DFT results

We ran B3LYP-D4/C-PCM on GeH(SiH₃)(OH)-SiH₃ + H2O + H₃PO₄ (aq), TS3 of Ge-Si hydrolysis, SiGe cluster model (3 further explicit waters, etchant at 1 mol/L, direct path with no adduct; at this point: 2 H transfers) and found that its Ge-Si distance (bond to the leaving group) is 4.201 Å and its magnitude of the imaginary frequency is 341 cm-1.

When the intermediate in the aqueous oxidation of the Ge-Si bond of GeH(SiH3)(OH)-SiH3 (a cluster model of SiGe) by H2O2 with HF (3 further explicit waters, etchant at 1 mol/L, its parts already together, multistep oxidation; at this point: with the bond whole) is calculated with B3LYP-D4/C-PCM, the Ge-Si distance (bond to the leaving group) is 2.893 Å.

When the second transition state in the aqueous oxidation of the Ge-Si bond of Ge(OH)F2-SiH3 (a cluster model of SiGe) by peracetic acid (3 further explicit waters, etchant at 1 mol/L, multistep oxidation; at this point: 2 H transfers) is calculated with B3LYP-D4/C-PCM, the Ge-Si distance (bond to the leaving group) is 4.498 Å and the magnitude of the imaginary frequency is 472 cm-1.

We ran B3LYP-D4/C-PCM on the transition state for anionic HF₂⁻ cleavage of the Ge-Si bond in the SiGe model cluster GeH₂(SiH₃)-SiH₃, in aqueous solution (4 further explicit waters, etchant at 1 mol/L, direct path with no adduct; at this point: Ge-F forms, Ge-Si breaks and H transfer) and found that its Ge-Si distance (bond to the leaving group) is 3.257 Å, its magnitude of the imaginary frequency is 158 cm-1, its Ge-F distance (forming bond) is 1.874 Å and its angle between the forming bond and the bond to the leaving group is 164 degrees.

When the first intermediate in the aqueous oxidation of the Ge-Si bond of Ge(SiH3)3-SiH3 (a cluster model of SiGe) by H2O2 with NH3 (3 further explicit waters, etchant at 1 mol/L, its parts already together, multistep oxidation; at this point: with the bond whole) is calculated with B3LYP-D4/C-PCM, the Ge-Si distance (bond to the leaving group) is 2.409 Å.

We ran B3LYP-D4/C-PCM on the intermediate in the aqueous oxidation of the Ge-Si bond of GeH₂F-SiH₃ (a cluster model of SiGe) by H₂O₂ (3 further explicit waters, etchant at 1 mol/L, multistep oxidation; at this point: with the bond whole) and found that its Ge-Si distance (bond to the leaving group) is 2.626 Å.

When the transition state in the aqueous cleavage of the Ge-Si bond of GeH(SiH3)(OH)-SiH3 (a cluster model of SiGe) by acid hydrolysis with H3O⁺ (3 further explicit waters, etchant at 1 mol/L, direct path with no adduct; at this point: Ge-O forms, Ge-Si breaks and H transfer) is calculated with B3LYP-D4/C-PCM (remark: a structure keeps a stray imaginary mode), the Ge-Si distance (bond to the leaving group) is 3.420 Å, the magnitude of the imaginary frequency is 344 cm-1, the Ge-O distance (forming bond) is 1.885 Å and the angle between the forming bond and the bond to the leaving group is 161 degrees.

When the transition state in the aqueous cleavage of the Ge-Si bond of Ge(SiH3)2(OH)-SiH3 (a cluster model of SiGe) by water (helped by H3PO4) (3 further explicit waters, etchant at 1 mol/L, direct path with no adduct; at this point: Ge-O forms, Ge-Si breaks and 2 H transfers) is calculated with B3LYP-D4/C-PCM, the Ge-Si distance (bond to the leaving group) is 3.545 Å, the magnitude of the imaginary frequency is 506 cm-1, the Ge-O distance (forming bond) is 1.884 Å and the angle between the forming bond and the bond to the leaving group is 157 degrees.

When the transition state in the aqueous cleavage of the Ge-Si bond of Ge(SiH3)(OH)2-SiH3 (a cluster model of SiGe) by water (1 further explicit water, in pure water, direct path with no adduct; at this point: Ge-O forms, Ge-Si breaks and H transfer) is calculated with B3LYP-D4/C-PCM, the Ge-Si distance (bond to the leaving group) is 3.353 Å, the magnitude of the imaginary frequency is 118 cm-1, the Ge-O distance (forming bond) is 1.934 Å and the angle between the forming bond and the bond to the leaving group is 71 degrees.

We ran B3LYP-D4/C-PCM on the second intermediate in the aqueous oxidation of the Ge-Si bond of Ge(OH)3-SiH3 (a cluster model of SiGe) by H2O2 with HCl (3 further explicit waters, etchant at 1 mol/L, its parts already together, multistep oxidation; at this point: with the bond broken and nothing in its place) and found that its Ge-Si distance (bond to the leaving group) is 4.582 Å.